Formula, Case, Functional, Remark, d33 piezoelectric coefficient [pm/V], d31 piezoelectric coefficient [pm/V], d32 piezoelectric coefficient [pm/V], d15 piezoelectric coefficient [pm/V], d24 piezoelectric coefficient [pm/V], "Film piezoelectric modulus d33,f under substrate clamping, along c [pm/V]"
polar orthorhombic (Pca21) Hf0.5Zr0.5O2 with K on 6.25% of the cation sites and compensating vacancies on 4.69% of the O sites, "stress-free, one quasi-random Hf15Zr15K2O61 cell, single domain, axis 1 the long one and 3 along the polarization as counted from fluorite", r2SCAN+rVV10, not checked against measurements; a more distorted form of the stress-free polar phase is lower, -1.9, -1.3, -4.1, -2.5, 5.7, -3.69